DFT results

With r2SCAN, we obtain for DyCo2B2 [I4/mmm] an absorption of a small sphere in water (400 to 700 nm) of 20 μm²/μm³ and an absorption of a small sphere in water (700 to 1350 nm) of 6.1 μm²/μm³.